With DFT-r2SCAN, we obtain for Hf3Pt3CuInSn2 in Imm2 a net moment of 0.0 μB per atom.
With r²SCAN+U, we obtain for cuprite red copper oxide a net moment of 0.0 μB per atom.
With r²SCAN+D4, we obtain for Lu₂TaS₆ in P3̄1m a net moment of 0.0 μB per atom.
Calculations on Li₃BiSn₂O₈ in P4₃2₁2 with DFT-r2SCAN yield a net moment of 0.0 μB per atom.
With r²SCAN+U, we obtain for Ti₃SnNb₂O₁₃ in P2/m a net moment of 0.0 μB per atom.
With r²SCAN+rVV10, we obtain for Sr₄BeSb₂Te₂ in P4₂/mmc a net moment of 0.0 μB per atom.
Calculations on molybdenum tetraboride in P6₃/mmc with DFT-r2SCAN yield a net moment of 0.0 μB per atom.
With DFT-r2SCAN, we obtain for CsBiO₃ in P6₃/mmc a net moment of 0.0 μB per atom.
Calculations on yttrium oxide fluoride in P2₁/c with DFT-r2SCAN yield a net moment of 0.0 μB per atom.
With DFT-r2SCAN, we obtain for NaNi₁₇CuIn₃₆Sn₅ in P1 a net moment of 0.0 μB per atom.
With DFT-r2SCAN, we obtain for Sr3B2N4 in I4/mmm a net moment of 0.0 μB per atom.
With DFT-HSE06, we obtain for MgBe₂S₃ in Cmc2₁ a net moment of 0.0 μB per atom.
With DFT-HSE06, we obtain for GaAlO₃ in Pna2₁ a net moment of 0.0 μB per atom.
Calculations on Na2ScInS4 in R-3m with r²SCAN+rVV10 yield a net moment of 0.0 μB per atom.
Calculations on Sn₃Nb₅O₁₅ in Cm with DFT-r2SCAN yield a net moment of 0.0 μB per atom.
Calculations on Ba2HfSe4 in Cmce with r²SCAN+rVV10 yield a net moment of 0.0 μB per atom.
With r²SCAN+rVV10, we obtain for In₃SbSe₃ in P3m1 a net moment of 0.0 μB per atom.
Calculations on MgAl2Se4 in R-3m with optB86b-vdW yield a net moment of 0.0 μB per atom.
Calculations on MgInI3 in Pnma with DFT-r2SCAN yield a net moment of 0.0 μB per atom.
With r²SCAN+rVV10, we obtain for LiCaV₃MoO₁₂ in C2/m a net moment of 0.0 μB per atom.
With DFT-r2SCAN, we obtain for potassium aluminum double tungstate in R3̄m a net moment of 0.0 μB per atom.
With r²SCAN+rVV10, we obtain for PdSnS in Pca2₁ a net moment of 0.0 μB per atom.
Calculations on Mg₂Fe₃Ni₉P₇ in P2₁/m with DFT-r2SCAN yield a net moment of 0.0 μB per atom.
Calculations on Zn₁₆Si₁₆PN₃₁ in P1 with r²SCANh yield a net moment of 0.0 μB per atom.